DFT results

Compound	Space group	System	Method	Frequency below which heat is carried (50%) [cm-1]	Frequency below which heat is carried (90%) [cm-1]
CoCuO3	#148	calculated at 600 K	r²SCAN+U	108	232
Bi3Ca5F	#140	calculated at 600 K	r²SCAN+rVV10	32	143
ZnMg3O4	#47	calculated at 300 K	r²SCAN	82	357
In2BaP2	#194	calculated at 600 K	r²SCAN+rVV10	47	105
Cr3Ca2O8	#2	calculated at 600 K	r²SCAN+U	80	223
TiTe3O8	Ia-3	at 300 K	r²SCAN	50	323
Mg2Ba3Sb4	#12	calculated at 600 K	r²SCAN+rVV10	41	81
NiAs2O4	P42/mbc	at 300 K	r²SCAN+U	50	203
GaSi23	Pm-3n	at 300 K	r²SCAN	94	240
TaInBa4O8	#65	calculated at 600 K	r²SCAN	51	316
magnesium fluorotitanate (MgTiF6)	#148	calculated at 300 K	r²SCAN	97	323
chalcopyrite-type LiPN2	-	calculated at 300 K	r²SCAN	147	300
MgAgF6	#2	calculated at 300 K	r²SCAN	64	186
InYSe3	#156	calculated at 300 K	r²SCAN+rVV10	44	77
Hf3Ni3As4	I-43d	at 600 K	r²SCAN	37	123
ytterbium orthoaluminate (YbAlO3)	#62	calculated at 300 K	r²SCAN	71	304
TiSrSi2O7	#63	calculated at 300 K	r²SCAN	87	395
BaGeSe2	#26	calculated at 300 K	r²SCAN+rVV10	42	97
VAgAsO6	#15	calculated at 600 K	r²SCAN	63	191
Sr2FeNbO6	P21/c	at 300 K	r²SCAN+U	101	323
MnMgCa2Se4	#10	calculated at 600 K	r²SCAN	62	149
SmBS3	#33	calculated at 300 K	r²SCAN	38	91
SmCsS2	#166	calculated at 300 K	r²SCAN+rVV10	49	109
stillwellite-type PrGeBO5	#144	calculated at 600 K	r²SCAN	61	565
ScPSe2S2	P-1	at 300 K	r²SCAN+rVV10	34	108
cubic perovskite barium ruthenium trioxide	-	calculated at 300 K	r²SCAN	91	251
GaRhRuTi	#216	calculated at 300 K	r²SCAN	129	206
m-hafnium dioxide	-	calculated at 300 K	r²SCAN	78	235
Na3Ca3AlP4	P63mc	at 600 K	r²SCAN	48	177
RbNd2CuS4	Cmcm	at 600 K	r²SCAN	39	94
CuMn(PO4)2	P21/m	at 600 K	r²SCAN+U	73	351
CaBaSi	#62	calculated at 300 K	r²SCAN	35	141